cubic Na3AgBr3I (Pm-3m) was studied in vdW-DF-cx (remark: doubtful: the cell and its end members may not have kept one structure), where its mixing energy relative to Na4Br3I and Ag4Br3I in the Pm-3m structure equals 31.91 meV/atom.